DFT (LDA) run on PtMoTi3 (Cmcm), (001) facet, 6.6-Å-thick slab finished: work function = 4.24 eV
DFT-r2SCAN run on Ga2ZnMgBa (I-4m2), (100) facet, 9.1-Å-thick slab finished: work function = 3.32 eV